A (11-20)-oriented surface of Mg<sub>2</sub>SSe in P3m1, no. 156 (d<sub>slab</sub> = 10.4 Å) was studied in PBEsol (remark: doubtful: it includes the strain energy of another functional's geometry), where its surface energy γ equals 0.51 J/m^2.
Within PBEsol, a (010)-oriented surface of HfMoAs<sub>4</sub> in Cm, no. 8 (d<sub>slab</sub> = 10.1 Å) is found to have a surface energy γ of 1.65 J/m^2.
Within r2SCAN, the (110) surface of LaTh3Zn2 in Fmm2 (4.8 Å film) is found to have a surface energy γ of 1.05 J/m^2.
Within MACE-MPA-0 (machine-learned potential), a (11-20)-oriented surface of MgCdTe<sub>2</sub> in R3m, no. 160 (d<sub>slab</sub> = 7.0 Å) is found to have a surface energy γ of 0.24 J/m^2.
A (010)-oriented surface of MoWSi<sub>4</sub> in Cmmm, no. 65 (d<sub>slab</sub> = 11.7 Å) was studied in optB86b-vdW (remark: doubtful: it includes the strain energy of another functional's geometry), where its surface energy γ equals 2.70 J/m^2.
A (110)-oriented surface of Heusler MnNi<sub>2</sub>Si (d<sub>slab</sub> = 4.0 Å) was studied in PBE, where its surface energy γ equals 1.46 J/m^2.
Within PET-OMat-S (machine-learned potential), a (110)-oriented surface of MgHg<sub>2</sub> in I4/mmm, no. 139 (d<sub>slab</sub> = 8.3 Å) is found to have a surface energy γ of 0.26 J/m^2.
A (110)-oriented surface of fluorite-type LuH<sub>2</sub> in Fm-3m, no. 225 (d<sub>slab</sub> = 8.8 Å) was studied in r2SCAN (remark: doubtful: it includes the strain energy of another functional's geometry), where its surface energy γ equals 1.37 J/m^2.
Within SCAN, a (110)-oriented surface of zincblende CdTe in F-43m, no. 216 (d<sub>slab</sub> = 11.7 Å) (remark: doubtful: it includes the strain energy of another functional's geometry) is found to have a surface energy γ of 0.27 J/m^2.
A (10-10)-oriented surface of MoGe in P6/mmm, no. 191 (d<sub>slab</sub> = 10.9 Å) was studied in LDA (remark: doubtful: it includes the strain energy of another functional's geometry), where its surface energy γ equals 2.06 J/m^2.
Within PET-OMat-S (machine-learned potential), a (110)-oriented surface of Fe<sub>2</sub>Ni in I4/mmm, no. 139 (d<sub>slab</sub> = 5.3 Å) is found to have a surface energy γ of 2.48 J/m^2.
A (10-10)-oriented surface of B4 ZnO (d<sub>slab</sub> = 14.2 Å) was studied in PBE, where its surface energy γ equals 0.85 J/m^2.
Within PBE, a (110)-oriented surface of V<sub>2</sub>CrFe in P4/mmm, no. 123 (d<sub>slab</sub> = 6.0 Å) (remark: doubtful: it includes the strain energy of another functional's geometry) is found to have a surface energy γ of 2.95 J/m^2.
In experiments on KCl (Fm-3m), the surface energy is 0.11 J/m² (298 K). A (110)-oriented surface of CsCl-type KCl (d<sub>slab</sub> = 16.3 Å) was studied in MS2 (remark: doubtful: it includes the strain energy of another functional's geometry), where its surface energy γ equals 0.22 J/m^2.
A (001)-oriented surface of HfPdSi in Pnma, no. 62 (d<sub>slab</sub> = 7.5 Å) was studied in PBE (remark: doubtful: it includes the strain energy of another functional's geometry), where its surface energy γ equals 2.31 J/m^2.
A (100)-oriented surface of Zr<sub>4</sub>CAs<sub>4</sub> in I4/mmm, no. 139 (d<sub>slab</sub> = 7.0 Å) was studied in PBEsol, where its surface energy γ equals 0.78 J/m^2.
Experimentally, Ni (Fm-3m) has a mean surface energy of 2.28 J/m². A (001)-oriented surface of fcc Ni (d<sub>slab</sub> = 21.1 Å) was studied in r2SCAN, where its surface energy γ equals 2.55 J/m^2.
A (11-20)-oriented surface of BeGePAs in R3m, no. 160 (d<sub>slab</sub> = 5.7 Å) was studied in MACE-MPA-0 (machine-learned potential), where its surface energy γ equals 0.63 J/m^2.
Within PBE, a (001)-oriented surface of rutile RuO<sub>2</sub> (d<sub>slab</sub> = 4.6 Å) is found to have a surface energy γ of 1.97 J/m^2.
A (010)-oriented surface of TiSi in Cmmm, no. 65 (d<sub>slab</sub> = 8.1 Å) was studied in LDA, where its surface energy γ equals 1.48 J/m^2.
In the lab, Zr (α (hcp), P63/mmc) shows a mean surface energy of 1.9 J/m². A (0001)-oriented surface of α-Zr in P6<sub>3</sub>/mmc, no. 194 (d<sub>slab</sub> = 15.5 Å) was studied in PBEsol (remark: doubtful: it includes the strain energy of another functional's geometry), where its surface energy γ equals 1.75 J/m^2.
Within LDA, a (100)-oriented surface of Al<sub>5</sub>PAs<sub>4</sub> in I-4, no. 82 (d<sub>slab</sub> = 4.5 Å) (remark: doubtful: it includes the strain energy of another functional's geometry) is found to have a surface energy γ of 1.12 J/m^2.
A (100)-oriented surface of FeNiB<sub>2</sub> in Pmn2<sub>1</sub>, no. 31 (d<sub>slab</sub> = 4.6 Å) was studied in PBEsol (remark: doubtful), where its surface energy γ equals 3.35 J/m^2.
Within LDA, the (0001) surface of RuCo2 in P-3m1 (12.2 Å film) (remark: not the ground state; doubtful: it includes the strain energy of another functional's geometry) is found to have a surface energy γ of 2.95 J/m^2.